1. amorphous HfO<sub>2</sub> surface bearing 6.7 OH groups per nm², reaction OH* + triazole → C2H2N3* + H2O (triazole = 1,2,4-triazole), at a gas pressure of 10 Pa, in a 1.19 nm² simulation cell: transition-state theory on optB88-vdW//r²SCAN+rVV10 (remark: r2SCAN+rVV10 missed its lab check on sticking probabilities; a lower path may exist; one patch of a glass that a learned potential made) lg(r<sub>net</sub> / s⁻¹) per site, competing pathways excluded, T = 150 °C 1.8, lg(r<sub>net</sub> / s⁻¹) per site, competing pathways excluded, T = 250 °C 4.2, lg(r<sub>net</sub> / s⁻¹) per site, competing pathways excluded, T = 350 °C 4.2, lg(r<sub>net</sub> / s⁻¹) per site, competing pathways excluded, T = 450 °C 4.1
2. non-crystalline Si<sub>3</sub>N<sub>4</sub> with 4.3 surface NH<sub>2</sub> and 4.3 surface NH per square nanometer, reaction N-H* + Ru(tmm)(CO)3 → N-Ru(CO)3(tmm·H)* (Ru(tmm)(CO)3 = tricarbonyl(trimethylenemethane)ruthenium) at a full inhibitor layer of butanal (bound by butanal → C4H8O*; 0.9 per nm²), at a gas pressure of 10 Pa, in a 1.16 nm² simulation cell: transition-state theory on HSE06-D3(BJ)//r²SCAN+rVV10 (remark: not checked against measurements; from a constrained structure, not a true saddle; its edge-sharing tetrahedra may be unusually reactive; one patch of a glass that a learned potential made; the product can fall back, so it assumes a further step that takes 1 s; the slab has a lower form; the true top may be higher; with estimated vibrations) lg(r<sub>net</sub> / s⁻¹) per site, competing pathways excluded, T = 150 °C -9.2, lg(r<sub>net</sub> / s⁻¹) per site, competing pathways excluded, T = 250 °C -10.0, lg(r<sub>net</sub> / s⁻¹) per site, competing pathways excluded, T = 350 °C -10.6
3. bare (0001) face of ruthenium, reaction SiH3(nBu) → C4H11Si* + H* (by C-H scission; SiH3(nBu) = butylsilane), at a gas pressure of 10 Pa, in a 1.01 nm² simulation cell: transition-state theory on optB88-vdW//r²SCAN+rVV10 (remark: r2SCAN+rVV10 missed its lab check on sticking probabilities; other bonds change too; with estimated vibrations) lg(r<sub>net</sub> / s⁻¹) per site, competing pathways excluded, T = 150 °C 4.4, lg(r<sub>net</sub> / s⁻¹) per site, competing pathways excluded, T = 250 °C 4.4, lg(r<sub>net</sub> / s⁻¹) per site, competing pathways excluded, T = 350 °C 4.4, lg(r<sub>net</sub> / s⁻¹) per site, competing pathways excluded, T = 450 °C 4.3
4. amorphous Al<sub>2</sub>O<sub>3</sub> surface bearing 7.2 OH groups per nm², reaction C6H5FN* + H* → FC6H4NH2 at a full inhibitor layer of FC6H4NH2 (bound by FC6H4NH2 + OH* → C6H5NF* + H2O; 3.6 per nm²), A = 1.11 nm² per cell: transition-state theory on rev-vdW-DF2//r²SCAN+rVV10 (remark: r2SCAN+rVV10 missed its lab check on layers' densities and losses; one patch of a glass that a learned potential made; the loss may only thin the layer; the slab has a lower form) lg(r<sub>net</sub> / s⁻¹) per site, competing pathways excluded, T = 150 °C 4.2, lg(r<sub>net</sub> / s⁻¹) per site, competing pathways excluded, T = 250 °C 6.0, lg(r<sub>net</sub> / s⁻¹) per site, competing pathways excluded, T = 350 °C 7.1, lg(r<sub>net</sub> / s⁻¹) per site, competing pathways excluded, T = 450 °C 7.9
5. pristine TiN(100), reaction [C5H4N]* + Mo(PhEt)2 → [C5H4N]Mo(PhEt)* + PhEt (Mo(PhEt)2 = bis(ethylbenzene)molybdenum) at a full inhibitor layer of pyridine (bound by pyridine → C5H4N* + ½ H2; 4.5 per nm²), at a gas pressure of 10 Pa, in a 1.78 nm² simulation cell: transition-state theory on r²SCAN+rVV10 (remark: not checked against measurements; a structure isn't fully relaxed; from a constrained structure, not a true saddle; its electronic state is in doubt; the final products' energy is unknown; with estimated vibrations) lg(r<sub>net</sub> / s⁻¹) per site, competing pathways excluded, T = 150 °C -65.6, lg(r<sub>net</sub> / s⁻¹) per site, competing pathways excluded, T = 250 °C -53.5, lg(r<sub>net</sub> / s⁻¹) per site, competing pathways excluded, T = 350 °C -45.1
6. bare Cu(111), reaction HfCpCl3 → Hf(C5H5)Cl2* + Cl* (HfCpCl3 = trichloro(cyclopentadienyl)hafnium) at a full inhibitor layer of acetylacetone (enol) (bound by Hacac → C5H7O2* + ½ H2; 2.7 per nm²), 1.48 nm² cell, gas at 10 Pa: transition-state theory on r²SCAN+rVV10 (remark: not checked against measurements; a higher saddle may lie on the way; the inhibitors move aside, over an unknown barrier; the product can fall back, so it assumes a further step that takes 1 s; with estimated vibrations) lg(r<sub>net</sub> / s⁻¹) per site, competing pathways excluded, T = 150 °C -8.5, lg(r<sub>net</sub> / s⁻¹) per site, competing pathways excluded, T = 250 °C -9.5, lg(r<sub>net</sub> / s⁻¹) per site, competing pathways excluded, T = 350 °C -10.2
7. methylated amorphous SiO<sub>2</sub> with 2.8 × 10¹⁴ Si-CH<sub>3</sub>/cm² and 1.4 × 10¹⁴ OH/cm² (SiOCH model), reaction O-H* + Al(iBu)3 → O-Al(iBu)2* + isobutane (Al(iBu)3 = triisobutylaluminium), at a gas pressure of 10 Pa, in a 1.45 nm² simulation cell: transition-state theory on r²SCAN+rVV10 (remark: this method missed its lab check on sticking probabilities; crowded by its periodic images; one patch of a glass that a learned potential made; the slab may have a lower form) lg(r<sub>net</sub> / s⁻¹) per site, competing pathways excluded, T = 150 °C 4.3, lg(r<sub>net</sub> / s⁻¹) per site, competing pathways excluded, T = 250 °C 4.2, lg(r<sub>net</sub> / s⁻¹) per site, competing pathways excluded, T = 350 °C 4.1, lg(r<sub>net</sub> / s⁻¹) per site, competing pathways excluded, T = 450 °C 3.8
8. bare W(110), reaction [C5H7O2]* + Mo(NtBu)2(NMe2)2 → NMe2* + [C5H7O2]Mo(NtBu)2(NMe2)* (Mo(NtBu)2(NMe2)2 = bis(tert-butylimido)bis(dimethylamido)molybdenum) at a full inhibitor layer of acetylacetone (enol) (bound by Hacac → C5H7O2* + ½ H2; 2.7 per nm²), 1.48 nm² cell, gas at 10 Pa: transition-state theory on optB88-vdW//r²SCAN+rVV10 (remark: not checked against measurements; a higher saddle may lie on the way; the product can fall back, so it assumes a further step that takes 1 s; with estimated vibrations) lg(r<sub>net</sub> / s⁻¹) per site, competing pathways excluded, T = 150 °C -39.9, lg(r<sub>net</sub> / s⁻¹) per site, competing pathways excluded, T = 250 °C -35.4, lg(r<sub>net</sub> / s⁻¹) per site, competing pathways excluded, T = 350 °C -32.9
9. bare (110) face of molybdenum, reaction HexSH → C6H13* + S* + H* (in which further bonds part too; HexSH = hexanethiol), at a gas pressure of 10 Pa, in a 1.12 nm² simulation cell: transition-state theory on rev-vdW-DF2//r²SCAN+rVV10 (remark: this method missed its lab check on sticking probabilities; crowded by its periodic images; other bonds change too; with estimated vibrations) lg(r<sub>net</sub> / s⁻¹) per site, competing pathways excluded, T = 150 °C 3.6, lg(r<sub>net</sub> / s⁻¹) per site, competing pathways excluded, T = 250 °C 4.3, lg(r<sub>net</sub> / s⁻¹) per site, competing pathways excluded, T = 350 °C 4.3, lg(r<sub>net</sub> / s⁻¹) per site, competing pathways excluded, T = 450 °C 4.3
10. H-terminated Si(100)-(2×1), one H per surface dimer atom, reaction Si-H* + Ru(dmbd)(CO)3 → Si-Ru(CO)3(dmbd·H)* (Ru(dmbd)(CO)3 = tricarbonyl(2,3-dimethylbutadiene)ruthenium), at a gas pressure of 10 Pa, in a 1.18 nm² simulation cell: transition-state theory on HSE06-D3(BJ)//r²SCAN+rVV10 (remark: r2SCAN+rVV10 missed its lab check on sticking probabilities; the product can fall back, so it assumes a further step that takes 1 s; the saddle may be that of another motion) lg(r<sub>net</sub> / s⁻¹) per site, competing pathways excluded, T = 150 °C -11.2, lg(r<sub>net</sub> / s⁻¹) per site, competing pathways excluded, T = 250 °C -9.9, lg(r<sub>net</sub> / s⁻¹) per site, competing pathways excluded, T = 350 °C -10.4, lg(r<sub>net</sub> / s⁻¹) per site, competing pathways excluded, T = 450 °C -10.8
11. bare (111) face of platinum, reaction [C2H4O]H* + MoO2Cl2 → [C2H4O]MoO2Cl* + HCl at a full inhibitor layer of ethanol (bound by EtOH → C2H5O* + ½ H2; 4.2 per nm²), less one molecule per cell,, at a gas pressure of 10 Pa, in a 1.67 nm² simulation cell: transition-state theory on optB88-vdW//r²SCAN+rVV10 (remark: not checked against measurements; a higher saddle may lie on the way; a lower path may exist; an unconfirmed saddle; with estimated vibrations) lg(r<sub>net</sub> / s⁻¹) per site, competing pathways excluded, T = 250 °C -1.0, lg(r<sub>net</sub> / s⁻¹) per site, competing pathways excluded, T = 400 °C -0.8, lg(r<sub>net</sub> / s⁻¹) per site, competing pathways excluded, T = 550 °C -0.6